DFT results

[RS-DDH] BaSrGa4O8 [P-31m], on the lattice of BaSrAl4O8: calculated minimum direct band gap = 6.114 eV